{"compound": "amorphous Si3N4, surface groups: 4.3 NH2/nm² + 4.3 NH/nm²", "system": "reaction NH2* + APTES → C9H22NO3Si* + NH3 (APTES = (3-aminopropyl)triethoxysilane), in-plane cell area 1.16 nm²", "method": "ωB97M-V//r2SCAN+rVV10", "remark": "not checked against measurements; its edge-sharing tetrahedra may be unusually reactive; one patch of a glass that a learned potential made; the slab has a lower form", "energy of the adsorbed products relative to the separated reactants [eV]": -1.41, "reaction energy from the separated reactants to the separated products [eV]": -0.93, "reaction energy for desorption of the gaseous product [eV]": 0.48}
{"compound": "a-InZnO (In:Zn = 1:2)", "system": "O atom (bonded to 4 Zn at 1.92 to 2.01 Å), non-defective cell, melt-quench realization 2", "method": "LAK on r2SCAN geometries", "remark": "such values missed their lab check; a learned potential made the glass", "¹⁷O QCC (C_Q) [MHz]": 2.19}
{"compound": "single Ge-for-Co substitution 2.1 Å under the mixed Al–Co termination of CoAl(110)", "method": "r2SCAN+rVV10 on rescaled rev-vdW-DF2 geometries", "remark": "the same calculation in rev-vdW-DF2 missed its lab check on pure metals; the slab may have a lower magnetic state; metastable, as a structure with a displaced host atom lies over 1 eV lower", "E_f(Ge_Co) vs. solid Ge and FM bulk Co [eV]": 1.77, "energy of segregation from the corresponding site 4.1 Å deep to this site (negative if favorable) [eV]": -1.07}
{"compound": "Rh", "space_group": "Fm-3m", "system": "free-standing 1.76 nm thick (111) film, 8 atomic layers, with 8 H atoms/nm² adsorbed in an ordered layer on the top face, 300 K, current along [10-1]", "method": "RPBE on rescaled r2SCAN geometries", "remark": "not checked against measurements; functionals differ widely on its moments", "ballistic Landauer conductance per width [G₀/nm]": 37.5, "ballistic conductance per unit cross-sectional area [×10¹⁵ S/m²]": 1.63, "ballistic conductance per unit area normalised by its bulk value": 0.722, "electrical conductivity normalized to the bulk value for the same constant relaxation time": 0.522}
{"compound": "Ir", "space_group": "Fm-3m, No. 225", "system": "Ta_Ir at the unstable stacking fault along the 1/6[11-2] slip path on (111)", "method": "RPBE on r2SCAN geometries", "remark": "not checked against measurements", "segregation energy at the site closest to the fault plane (negative = bound) [eV]": -0.040, "ΔE_seg (most favorable site near the fault, negative = segregation favored) [eV]": -0.172}
{"compound": "H2O2/fluorinated β-Ga2O3(010) (F_t 2.9 nm⁻², F_br 8.7 nm⁻²)", "system": "coverage 0.73 × 10¹⁴ cm⁻², molecular state", "method": "RPBE-D3//r2SCAN+rVV10", "remark": "not checked against measurements; the surface is metastable, as it has a lower form; a bond of the surface opens", "adsorption energy (negative if bound) [eV]": -1.08}
{"compound": "a 4-atom W cluster on TiN(111), with a full layer of O in the places of the next N, and H on one O in three", "system": "lowest form found, unreacted with the surface", "method": "GGA-PBEsol", "remark": "the same calculation in r2SCAN+rVV10 missed its lab check; a much lower form may have been missed; rests on an intact structure that is metastable against reacting with the surface; an idealized termination", "Eb/n relative to isolated adatoms (positive = attractive) [eV]": 1.57, "formation energy per atom relative to the bulk metal [eV]": 3.91, "average binding energy per atom of the supported cluster, free-atom reference (positive = bound) [eV]": 5.23, "energy required to break up into separate 2- and 2-atom clusters on the surface [eV]": 5.04}
{"compound": "bcc W(110) / 4 atomic planes of hcp Ti(0001) / fcc Cu(111) junction", "system": "bottom-to-top order, 10:9:12 commensurate interface supercell (surface cells per layer), max. strain 2.2%, layer-to-layer twist of close-packed rows 0°, then 29°", "method": "GGA-PBEsol", "remark": "the same calculation in r2SCAN missed its lab check; an idealized interface", "work of adhesion (between the lower W and the Ti) [J/m²]": 5.31, "Dupré work of adhesion of the Ti/upper Cu interface [J/m2]": 3.59}
{"compound": "α-cristobalite SiO2(101) with single silanols (one OH per surface Si) at 4.9 per nm²", "system": "reaction O-Zr(NMe2)3* → O-Zr(NMe2)(NMeCH2)* + HNMe2 (hydrogen transfer between ligands; following O-H* + Zr(NMe2)4 → O-Zr(NMe2)3* + HNMe2; the grafted Zr is bonded to one O and one OH of the surface), in-plane supercell area 1.63 nm²", "method": "ωB97M-V//r2SCAN+rVV10", "remark": "not checked against measurements; a lower path may exist", "activation energy barrier (Ea) [eV]": 1.49}
{"compound": "TaN", "space_group": "P-6m2, No. 187", "system": "WC structure, under uniaxial compressive stress along [0001]", "method": "r²SCAN", "transverse strain along [2-1-10] at 0.8% compressive strain [%]": 0.1, "transverse strain along [2-1-10] at 2% compressive strain [%]": 0.3, "transverse strain along [2-1-10] at 4% compressive strain [%]": 0.8, "transverse strain along [2-1-10] at 6% compressive strain [%]": 1.2, "transverse strain along [2-1-10] at 8% compressive strain [%]": 1.6, "transverse strain along [2-1-10] at 10% compressive strain [%]": 2.1}
{"compound": "2H-WS2 (P63/mmc) with V on 4.17% of the W sites (7.7×10²⁰ cm⁻³)", "system": "bulk layered crystal, periodic array of neutral dopants, at the undoped r2SCAN+rVV10 lattice, no spin-orbit coupling", "method": "LAK on r2SCAN+rVV10 geometries", "remark": "not checked against measurements", "impurity potential seen by holes 0.67 eV from EV at a crystal momentum transfer of 0.66 Å⁻¹ (rms matrix element × V_cell) [eV Å³]": 83}
{"compound": "Cr–As pair (neutral atoms, isolated)", "system": "state: lowest found, energy reference: free atoms", "method": "scalar-relativistic LDA", "remark": "not checked against measurements", "interaction potential at an internuclear distance of 0.6 Å [eV]": 706.4, "interaction potential at an internuclear distance of 0.7 Å [eV]": 423.9, "interaction potential at an internuclear distance of 0.8 Å [eV]": 263.1, "interaction potential at an internuclear distance of 0.9 Å [eV]": 163.4, "interaction potential at an internuclear distance of 1 Å [eV]": 101.5, "interaction potential at an internuclear distance of 1.1 Å [eV]": 63.46}